Crystal  System  Theory  Remark  Result
aqueous cleavage of the Si-C bond of Si(OH)2F-CH2SiH3 (a cluster model of SiC or SiCO) by water (helped by NH3)  3 further explicit waters, etchant at 1 mol/L, associative path  PBE0-D3(BJ)/SMD//B3LYP-D4  this method missed its lab check  Gibbs free energy of the reactant complex relative to the separated reactants at 25 °C 6.3 kJ/mol; Gibbs free energy of the first transition state (Si-O bond formation and H transfer) relative to the separated reactants at 25 °C 46.6 kJ/mol; ΔG$_{IM}$ relative to the sum of the isolated reactants (adduct intermediate, T = 25 °C) 28.7 kJ/mol; relative free energy of TS2 at 25 °C (Si-C cleavage and H transfer, separated reactants taken as zero) 121.4 kJ/mol; product-complex free energy at 25 °C, referenced to the free reactants -70.0 kJ/mol
the aqueous cleavage of the Si-O bond of Si(OH)3-OTi(OH)3 (a cluster model of a silicate of Ti) by water  3 further explicit waters, in pure water, associative path  LC-ωPBE-D3(BJ)/SMD//B3LYP-D4  this method missed its lab check; includes the metal's uptake of water; the metal may hold too few waters; forms with a further bridge, which can be much lower, were left out  Gibbs free energy of the reactant complex relative to the separated reactants at 25 °C -1.5 kJ/mol; ΔG$_{IM}$ relative to the sum of the isolated reactants (adduct intermediate, T = 25 °C) 44.6 kJ/mol; ΔG$_{TS2}$ relative to the free reactants (Si-O breaking, T = 25 °C) 59.0 kJ/mol; product-complex free energy at 25 °C, referenced to the free reactants 18.3 kJ/mol
oxidation of the Si–Ge bond in SiH(GeH$_3$)$_2$-GeH$_3$ (a cluster model of SiGe) by aqueous H$_2$O$_2$ in the presence of NH$_3$  3 further explicit waters, etchant at 1 mol/L, its parts already together, multistep oxidation  r2SCAN-D4/SMD//B3LYP-D4  this method missed its lab check  Gibbs free energy of the reactant complex relative to the separated reactants at 25 °C 28.5 kJ/mol; first transition-state free energy referenced to the reactants at infinite separation (silicon–oxygen bond formation, 25 °C) 59.0 kJ/mol; ΔG$_{IM}$ relative to the sum of the isolated reactants (adduct intermediate, T = 25 °C) 48.4 kJ/mol; Gibbs energy at 25 °C of the 2nd TS (forming bond Ge–O, breaking bonds Si–Ge and O–O) minus that of the separated reactants 48.0 kJ/mol; product-complex free energy at 25 °C, referenced to the free reactants -379.8 kJ/mol
oxidation of the Ge–Si bond in GeH(OH)$_2$-SiH$_3$ (a cluster model of SiGe) by aqueous H$_2$O$_2$ in the presence of HF  3 further explicit waters, etchant at 1 mol/L, its parts already together, multistep oxidation  ωB97M-V/C-PCM//B3LYP-D4  this method missed its lab check  Gibbs free energy of the reactant complex relative to the separated reactants at 25 °C 10.2 kJ/mol; Gibbs energy of the first transition state relative to the separated reactants (Si-F forms, Ge-Si breaks and 4 H transfers, 25 °C) 47.0 kJ/mol; Gibbs energy of the first intermediate relative to the separated reactants (with the bond broken and nothing in its place, 25 °C) -1.9 kJ/mol; G$_{rel}$ of Int2 (bond cleaved without replacement, T = 25 °C, isolated reactants as zero) -11.6 kJ/mol; G$_{rel}$ of the 3rd TS (2 H transfers, T = 25 °C, separated reactants as reference) 4.3 kJ/mol; I3 Gibbs energy relative to the reactant asymptote, bond broken with nothing substituted in its place, 25 °C -1.8 kJ/mol
the aqueous cleavage of the Ge-O bond of Ge(OH)3-OGe(OH)3 (a cluster model of GeO2) by HF2⁻ with NH4⁺  3 further explicit waters, etchant at 1 mol/L, its parts already together, associative path  LC-ωPBE-D3(BJ)/SMD//B3LYP-D4  this method missed its lab check  Gibbs free energy of the reactant complex relative to the separated reactants at 25 °C 5.3 kJ/mol
SiF$_3$–OSi(OH)$_3$ + H$_3$O⁺(aq) (Si–O acid hydrolysis, SiO$_2$ cluster model)  2 further explicit waters, etchant at 1 mol/L, associative path  r2SCAN-D4/SMD//B3LYP-D4  this method missed its lab check; probably too high, as the hydronium must stay beside the bond  Gibbs free energy of the reactant complex relative to the separated reactants at 25 °C 20.0 kJ/mol; first transition-state free energy referenced to the reactants at infinite separation (silicon–oxygen bond formation, 25 °C) 46.0 kJ/mol; Gibbs free energy of the first intermediate (adduct) relative to the separated reactants at 25 °C 38.8 kJ/mol; free energy of the second transition state (formation of the Si–O bond) relative to the isolated reactants at 25 °C 68.5 kJ/mol; ΔG of the second intermediate vs. separated reactants (adduct, 25 °C) 61.2 kJ/mol; G$_{rel}$ of the 3rd intermediate (adduct, T = 25 °C, zero at isolated reactants) 54.5 kJ/mol
low-k organosilicate cluster model Si(CH$_3$)$_2$O(SiH$_2$O) (ring), Si-O bond of Si(CH$_3$)$_2$-O, aqueous cleavage by H$_3$PO$_4$  3 further explicit waters, etchant at 1 mol/L, associative path  r2SCAN-D4/SMD//B3LYP-D4  this method missed its lab check  Gibbs free energy of the reactant complex relative to the separated reactants at 25 °C 23.2 kJ/mol; first transition-state free energy referenced to the reactants at infinite separation (silicon–oxygen bond formation, 25 °C) 30.9 kJ/mol; Gibbs free energy of the first intermediate (adduct) relative to the separated reactants at 25 °C 24.7 kJ/mol; ΔG of the second intermediate vs. separated reactants (adduct, 25 °C) 46.0 kJ/mol; free energy of the third transition state (Si-O bond breaking) with respect to the isolated reactants at 25 °C 49.5 kJ/mol; product-complex free energy at 25 °C, referenced to the free reactants -92.4 kJ/mol
the aqueous cleavage of the Si-N bond of SiF3-NHSiH3 (a cluster model of silicon nitride) by HF2⁻  4 further explicit waters, etchant at 1 mol/L, associative path  ωB97M-V/C-PCM//B3LYP-D4  this method missed its lab check  Gibbs free energy of the reactant complex relative to the separated reactants at 25 °C 27.1 kJ/mol; Gibbs free energy of the first intermediate (adduct) relative to the separated reactants at 25 °C -19.7 kJ/mol; ΔG of the second intermediate vs. separated reactants (adduct, 25 °C) -2.3 kJ/mol; G$_{rel}$ of the 3rd intermediate (adduct, T = 25 °C, zero at isolated reactants) -53.4 kJ/mol; ΔG‡ of TS4 measured from the separated reactants at 25 °C (Si–N scission and H transfer) -31.4 kJ/mol; product-complex free energy at 25 °C, referenced to the free reactants -69.9 kJ/mol
cleavage of the Ge–Si bond by HF in water for the GeH$_2$(SiH$_3$)-SiH$_3$ cluster model of SiGe  6 further explicit waters, etchant at 1 mol/L, direct path with no adduct  LC-ωPBE-D3(BJ)/SMD//B3LYP-D4  this method missed its lab check  Gibbs free energy of the reactant complex relative to the separated reactants at 25 °C 24.6 kJ/mol; Gibbs free energy of the transition state (Ge–F formation, Ge–Si cleavage and H transfer) relative to the separated reactants at 25 °C 179.2 kJ/mol; product-complex free energy at 25 °C, referenced to the free reactants 37.2 kJ/mol
F⁻-induced Ge-Ge bond breaking in Ge(GeH$_3$)(OH)$_2$-GeH$_3$ (a germanium cluster model) in water  no further explicit waters, etchant at 1 mol/L, associative path  PBE0-D3(BJ)/SMD//B3LYP-D4  this method missed its lab check; with so few waters the separated reactants lie too high, so the etchant seems too reactive  Gibbs free energy of the reactant complex relative to the separated reactants at 25 °C -26.0 kJ/mol; first transition-state free energy referenced to the reactants at infinite separation (germanium–fluorine bond formation, 25 °C) -7.5 kJ/mol; Gibbs free energy of the first intermediate (adduct) relative to the separated reactants at 25 °C -20.5 kJ/mol; G(TS2) − G(separated reactants) for the Ge–Ge bond-breaking step at 25 °C 25.7 kJ/mol; Gibbs free energy change at 25 °C from the separated reactants to the second intermediate, with the bond broken and a new group bonded to the central atom 19.2 kJ/mol; ΔG(separated reactants → H-transfer TS3) at 25 °C 42.9 kJ/mol
the aqueous cleavage of the Ge-Si bond of Ge(SiH3)3-SiH3 (a cluster model of SiGe) by HF with H3O⁺  3 further explicit waters, etchant at 1 mol/L, its parts already together, direct path with no adduct  LC-ωPBE-D3(BJ)/SMD//B3LYP-D4  this method missed its lab check  Gibbs free energy of the reactant complex relative to the separated reactants at 25 °C 31.8 kJ/mol; ΔG(TS) vs. isolated reactants at 25 °C (Ge–F formation, Ge–Si scission, 3 H transfers) 205.0 kJ/mol; product-complex free energy at 25 °C, referenced to the free reactants 44.9 kJ/mol
Ge(SiH$_3$)(OH)$_2$–SiH$_3$ + H2O (aqueous Ge–Si cleavage, SiGe cluster model)  no further explicit waters, etchant at 1 mol/L, direct path with no adduct  DLPNO-CCSD(T)/CBS//B3LYP-D4 plus ωB97M-V/SMD solvation  this method missed its lab check  Gibbs free energy of the reactant complex relative to the separated reactants at 25 °C 12.0 kJ/mol; Gibbs free energy of the transition state (Ge–O formation, Ge–Si cleavage and H transfer) relative to the separated reactants at 25 °C 195.2 kJ/mol; product-complex free energy at 25 °C, referenced to the free reactants -10.2 kJ/mol
Si–Cl bond-breaking reaction of Si(SiH$_3$)$_3$–Cl, a cluster model for Si following halogen-based etching, with HF$_2$⁻(aq)  4 further explicit waters, etchant at 1 mol/L, associative path  r2SCAN-D4/SMD//B3LYP-D4  this method missed its lab check  Gibbs free energy of the reactant complex relative to the separated reactants at 25 °C 20.1 kJ/mol; ΔG$_{IM}$ relative to the sum of the isolated reactants (adduct intermediate, T = 25 °C) -8.2 kJ/mol; product-complex free energy at 25 °C, referenced to the free reactants -20.1 kJ/mol
aqueous Ge–Si oxidation reaction between H$_2$SO$_5$ and the Ge(OH)$_3$–SiH$_3$ molecular cluster model of SiGe  3 further explicit waters, etchant at 1 mol/L, its parts already together, multistep oxidation  r2SCAN-D4/SMD//B3LYP-D4  this method missed its lab check  Gibbs free energy of the reactant complex relative to the separated reactants at 25 °C 2.2 kJ/mol; Gibbs energy of the first transition state relative to the separated reactants (Si-O forms, Ge-Si breaks and 2 H transfers, 25 °C) 59.6 kJ/mol; Gibbs free energy of the intermediate (bond cleaved, nothing in its place) relative to the separated reactants at 25 °C -17.1 kJ/mol; Gibbs energy of the second transition state relative to the separated reactants (Ge-O forms, O-O breaks and 2 H transfers, 25 °C) 2.0 kJ/mol; product-complex free energy at 25 °C, referenced to the free reactants -428.6 kJ/mol
cleavage of the In–As bond by HF in water for the In(OH)$_2$(H$_2$O)-AsH$_2$ cluster model of InAs  1 further explicit water, etchant at 1 mol/L, a path on which the metal first binds the new group  PBE0-D3(BJ)/SMD//B3LYP-D4  this method missed its lab check; includes the metal's uptake of water; the metal may hold too few waters  Gibbs free energy of the reactant complex relative to the separated reactants at 25 °C -18.6 kJ/mol; Gibbs free energy of the first transition state (In-F bond formation and H transfer) relative to the separated reactants at 25 °C 9.8 kJ/mol; G(first intermediate) − G(separated reactants) at 25 °C (intermediate with the bond intact and a new non-water group on the metal) -34.3 kJ/mol; Gibbs free energy change from the isolated reactants to the second transition state (involving 3 H transfers) at 25 °C 58.7 kJ/mol; ΔG(IM2) relative to isolated reactants (bond unbroken, new metal-bound group other than H₂O, T = 25 °C) 28.4 kJ/mol; free energy of the third transition state (In-As bond breaking) with respect to the isolated reactants at 25 °C 40.7 kJ/mol
Si-C scission of SiF$_3$-CH$_2$OH by HF$_2$⁻ in water, modelling a low-k film before or after plasma exposure  3 further explicit waters, etchant at 1 mol/L, associative path  ωB97M-V/SMD//B3LYP-D4  this method missed its lab check  Gibbs free energy of the reactant complex relative to the separated reactants at 25 °C 26.1 kJ/mol; Gibbs free energy of the first intermediate (adduct) relative to the separated reactants at 25 °C -21.9 kJ/mol; relative Gibbs energy of TS2 (Si-F formation and H transfer, 25 °C, separated reactants = 0) 0.8 kJ/mol; ΔG of the second intermediate vs. separated reactants (adduct, 25 °C) -9.1 kJ/mol; Gibbs free energy of TS3 relative to separated reactants, Si-C cleavage with H transfer, at 25 °C 83.1 kJ/mol; product-complex free energy at 25 °C, referenced to the free reactants -127.6 kJ/mol
aqueous-phase H$_3$PO$_4$ attack that cleaves the Ti–O bond of the Ti-silicate model cluster Ti(OSiH$_3$)$_2$(OH)-OSiH$_3$  3 further explicit waters, etchant at 1 mol/L, a path on which the metal first binds the new group  r2SCAN-D4/SMD//B3LYP-D4  this method missed its lab check; includes the metal's uptake of water; the metal may hold too few waters; forms with a further bridge, which can be much lower, were left out  Gibbs free energy of the reactant complex relative to the separated reactants at 25 °C -7.3 kJ/mol; first transition-state free energy referenced to the reactants at infinite separation (titanium–oxygen bond formation, 25 °C) 23.0 kJ/mol; G(first intermediate) − G(separated reactants) at 25 °C (intermediate with the bond intact and a new non-water group on the metal) -32.0 kJ/mol; ΔG(IM2) relative to isolated reactants (bond unbroken, new metal-bound group other than H₂O, T = 25 °C) -11.2 kJ/mol; product-complex free energy at 25 °C, referenced to the free reactants -6.4 kJ/mol
aqueous cleavage of the Si-O bond of Si(CH$_2$OH)(OH)$_2$-OSiH$_3$ (a cluster model of a low-k film or a silane's monolayer) by H$_3$PO$_4$  3 further explicit waters, etchant at 1 mol/L, associative path  ωB97M-V/SMD//B3LYP-D4  this method missed its lab check  Gibbs free energy of the reactant complex relative to the separated reactants at 25 °C 10.9 kJ/mol; Gibbs free energy of the first intermediate (adduct) relative to the separated reactants at 25 °C 51.3 kJ/mol; ΔG of TS2 vs. separated reactants (H transfer, 25 °C) 64.2 kJ/mol; ΔG of the second intermediate vs. separated reactants (adduct, 25 °C) 58.3 kJ/mol; free energy of the third transition state (Si-O bond breaking) with respect to the isolated reactants at 25 °C 60.6 kJ/mol; product-complex free energy at 25 °C, referenced to the free reactants 29.8 kJ/mol
oxidation of the Ge-Ge bond in the GeH(OH)$_2$-GeH$_3$ cluster (a model for germanium) by H$_2$O$_2$ in the presence of HCl in aqueous medium  3 further explicit waters, etchant at 1 mol/L, its parts already together, multistep oxidation  LC-ωPBE-D3(BJ)/SMD//B3LYP-D4  this method missed its lab check  Gibbs free energy of the reactant complex relative to the separated reactants at 25 °C 8.4 kJ/mol; relative Gibbs free energy of TS1 (Ge-O bond forming and 2 H transfers, 25 °C, separated reactants set to zero) 65.8 kJ/mol; ΔG$_{IM}$ relative to the sum of the isolated reactants (adduct intermediate, T = 25 °C) 37.1 kJ/mol; G(TS2) − G(separated reactants) for Ge–O bond making, Ge–Ge and O–O bond breaking and H transfer at 25 °C 168.1 kJ/mol; product-complex free energy at 25 °C, referenced to the free reactants -373.4 kJ/mol
aqueous cleavage of the Si-C bond of SiF3-C≡CH (a cluster model of a low-k film, as made or after a plasma) by water  3 further explicit waters, in pure water, associative path  ωB97M-V/C-PCM//B3LYP-D4  this method missed its lab check  Gibbs free energy of the reactant complex relative to the separated reactants at 25 °C 31.1 kJ/mol; Gibbs free energy of the first intermediate (adduct) relative to the separated reactants at 25 °C 12.5 kJ/mol; ΔG of the second intermediate vs. separated reactants (adduct, 25 °C) 15.1 kJ/mol; Gibbs energy of the third transition state relative to the separated reactants (Si-C breaks and 2 H transfers, 25 °C) 88.1 kJ/mol; product-complex free energy at 25 °C, referenced to the free reactants -40.1 kJ/mol
aqueous-phase Si-C oxidation of Si(OH)$_2$F-CH$_2$SiH$_3$ (cluster model of either SiC or SiCO) by H$_2$O$_2$ with F⁻ ion  3 further explicit waters, etchant at 1 mol/L, its parts already together, multistep oxidation  ωB97M-V/SMD//B3LYP-D4  this method missed its lab check  Gibbs free energy of the reactant complex relative to the separated reactants at 25 °C 7.7 kJ/mol; Gibbs free energy of the first transition state (Si-O bond formation and H transfer) relative to the separated reactants at 25 °C 47.5 kJ/mol; ΔG$_{IM}$ relative to the sum of the isolated reactants (adduct intermediate, T = 25 °C) 38.9 kJ/mol; product-complex free energy at 25 °C, referenced to the free reactants -297.3 kJ/mol
wet-chemical oxidation by aqueous AcOOH of the Si-C bond of SiF$_3$-CH$_2$SiH$_3$, a cluster representing SiC or SiCO  3 further explicit waters, etchant at 1 mol/L, multistep oxidation  ωB97M-V/C-PCM//B3LYP-D4  this method missed its lab check  Gibbs free energy of the reactant complex relative to the separated reactants at 25 °C 34.2 kJ/mol; Gibbs energy of the first transition state relative to the separated reactants (2 Si-O bonds form and H transfer, 25 °C) 83.3 kJ/mol; ΔG$_{IM}$ relative to the sum of the isolated reactants (adduct intermediate, T = 25 °C) 57.7 kJ/mol; product-complex free energy at 25 °C, referenced to the free reactants -282.6 kJ/mol
the aqueous oxidation of the Ge-Si bond of GeH2(SiH3)-SiH3 (a cluster model of SiGe) by Br2  3 further explicit waters, etchant at 1 mol/L, one-step oxidation  LC-ωPBE-D3(BJ)/SMD//B3LYP-D4  this method missed its lab check  Gibbs free energy of the reactant complex relative to the separated reactants at 25 °C 54.6 kJ/mol; relative free energy of the TS (Ge-Si and Br-Br cleavage with Ge-Br and Si-Br formation, separated reactants = 0, 25 °C) 124.9 kJ/mol; product-complex free energy at 25 °C, referenced to the free reactants -253.3 kJ/mol
aqueous oxidation of the Si-Si bond of SiF-Si at a corner of a ten-atom cage cut from silicon and capped with H, as on a (111) face (a cluster model of silicon) by H2O2 with F⁻  3 further explicit waters, etchant at 1 mol/L, its parts already together, multistep oxidation  r2SCAN-D4/SMD//B3LYP-D4  this method missed its lab check  Gibbs free energy of the reactant complex relative to the separated reactants at 25 °C 26.8 kJ/mol; relative Gibbs free energy of TS1 (Si-O bond forming and 2 H transfers, 25 °C, separated reactants set to zero) 60.8 kJ/mol; ΔG$_{IM}$ relative to the sum of the isolated reactants (adduct intermediate, T = 25 °C) 21.3 kJ/mol; G(TS2) − G(separated reactants) for Si–O bond making, Si–Si and O–O bond breaking and H transfer at 25 °C 37.6 kJ/mol; product-complex free energy at 25 °C, referenced to the free reactants -473.3 kJ/mol
Si–O bond cleavage in Si(CH$_2$Cl)(CH$_3$)$_2$-OSiH$_3$ (silylated oxide or low-k film cluster model) by HF$_2$⁻ in aqueous solution  3 further explicit waters, etchant at 1 mol/L, associative path  r2SCAN-D4/SMD//B3LYP-D4  this method missed its lab check  Gibbs free energy of the reactant complex relative to the separated reactants at 25 °C 28.2 kJ/mol; relative Gibbs free energy of TS1 (Si-F bond forming and 2 H transfers, 25 °C, separated reactants set to zero) 72.5 kJ/mol; ΔG$_{IM}$ relative to the sum of the isolated reactants (adduct intermediate, T = 25 °C) 69.0 kJ/mol; product-complex free energy at 25 °C, referenced to the free reactants 27.6 kJ/mol
H$_3$O⁺-assisted aqueous hydrolysis of the Ga-O bond in the Ga silicate cluster Ga(OH)$_2$(H$_2$O)-OSi(OH)$_3$  3 further explicit waters, etchant at 1 mol/L, hydrolysis  PBE0-D3(BJ)/SMD//B3LYP-D4  this method missed its lab check; includes the metal's uptake of water; the metal may hold too few waters; forms with a further bridge, which can be much lower, were left out  Gibbs free energy of the reactant complex relative to the separated reactants at 25 °C -2.2 kJ/mol; product-complex free energy at 25 °C, referenced to the free reactants 2.3 kJ/mol
hydrolytic cleavage by H$_3$O⁺(aq) of the Si–O bond in SiH$_3$-OH  3 further explicit waters, etchant at 1 mol/L, associative path  ωB97M-V/SMD//B3LYP-D4  this method missed its lab check; probably too high, as the hydronium must stay beside the bond  Gibbs free energy of the reactant complex relative to the separated reactants at 25 °C 27.9 kJ/mol; ΔG$_{IM}$ relative to the sum of the isolated reactants (adduct intermediate, T = 25 °C) 46.5 kJ/mol; product-complex free energy at 25 °C, referenced to the free reactants 28.3 kJ/mol
the aqueous cleavage of the B-O bond of B(OH)2-OSi(OH)3 (a cluster model of borosilicate glass) by acid hydrolysis with H3O⁺  6 further explicit waters, etchant at 1 mol/L, associative path  r2SCAN-D4/SMD//B3LYP-D4  this method missed its lab check; probably too high, as the hydronium must stay beside the bond  Gibbs free energy of the reactant complex relative to the separated reactants at 25 °C 5.7 kJ/mol; first transition-state free energy referenced to the reactants at infinite separation (boron–oxygen bond formation, 25 °C) 44.9 kJ/mol; Gibbs free energy of the first intermediate (adduct) relative to the separated reactants at 25 °C 30.5 kJ/mol; ΔG of the second intermediate vs. separated reactants (adduct, 25 °C) 45.4 kJ/mol; product-complex free energy at 25 °C, referenced to the free reactants 16.8 kJ/mol
the aqueous cleavage of the Ti-N bond of Ti(OOH)(OH)2-NHTi(OH)3 (a cluster model of titanium nitride in peroxide) by F⁻  3 further explicit waters, etchant at 1 mol/L, a path on which the metal first binds the new group  ωB97M-V/SMD//B3LYP-D4  this method missed its lab check; includes the metal's uptake of water; the metal may hold too few waters; forms with a further bridge, which can be much lower, were left out  Gibbs free energy of the reactant complex relative to the separated reactants at 25 °C 1.2 kJ/mol; first transition-state free energy referenced to the reactants at infinite separation (titanium–fluorine bond formation, 25 °C) 15.2 kJ/mol; Gibbs free energy of the intermediate (bond intact, new non-water ligand on the metal) relative to the separated reactants at 25 °C -31.3 kJ/mol; ΔG$_{TS2}$ relative to the free reactants (Ti-N breaking, T = 25 °C) -10.3 kJ/mol; product-complex free energy at 25 °C, referenced to the free reactants -112.1 kJ/mol
rupture of the In-N linkage in the In(OH)$_2$(H$_2$O)-NHIn(OH)$_2$(H$_2$O) cluster (a model of InN) by H$_2$O$_2$ with its O-O bond intact, in water  3 further explicit waters, etchant at 1 mol/L, a path on which the metal first binds the new group  ωB97M-V/C-PCM//B3LYP-D4  this method missed its lab check; includes the metal's uptake of water; the metal may hold too few waters; forms with a further bridge, which can be much lower, were left out  Gibbs free energy of the reactant complex relative to the separated reactants at 25 °C -58.2 kJ/mol; Gibbs free energy of the first transition state (In-O bond formation and H transfer) relative to the separated reactants at 25 °C -38.4 kJ/mol; Gibbs free energy of the intermediate (bond intact, new non-water ligand on the metal) relative to the separated reactants at 25 °C -54.3 kJ/mol; ΔG$_{TS2}$ relative to the free reactants (In-N breaking, T = 25 °C) 1.1 kJ/mol; product-complex free energy at 25 °C, referenced to the free reactants -70.1 kJ/mol
breaking of the Ga–N bond in the GaN model compound Ga(OH)$_2$(H$_2$O)-NHGa(OH)$_2$(H$_2$O) by ethanoic acid under aqueous conditions  3 further explicit waters, etchant at 1 mol/L, a path on which the metal first binds the new group  r2SCAN-D4/SMD//B3LYP-D4  this method missed its lab check; includes the metal's uptake of water; the metal may hold too few waters; forms with a further bridge, which can be much lower, were left out  Gibbs free energy of the reactant complex relative to the separated reactants at 25 °C -18.4 kJ/mol; Gibbs free energy of the intermediate (bond intact, new non-water ligand on the metal) relative to the separated reactants at 25 °C -29.9 kJ/mol; product-complex free energy at 25 °C, referenced to the free reactants -46.5 kJ/mol
the aqueous oxidation of the Zn-S bond of Zn(OH)(H2O)2-SH (a cluster model of ZnS) by H2O2  3 further explicit waters, etchant at 1 mol/L, multistep oxidation  ωB97M-V/C-PCM//B3LYP-D4  this method missed its lab check; includes the metal's uptake of water; the metal may hold too few waters  Gibbs free energy of the reactant complex relative to the separated reactants at 25 °C -20.3 kJ/mol; Gibbs free energy of the first transition state (Zn-O bond formation and H transfer) relative to the separated reactants at 25 °C 11.3 kJ/mol; Gibbs free energy of the intermediate (bond intact, new non-water ligand on the metal) relative to the separated reactants at 25 °C -11.1 kJ/mol; product-complex free energy at 25 °C, referenced to the free reactants -177.8 kJ/mol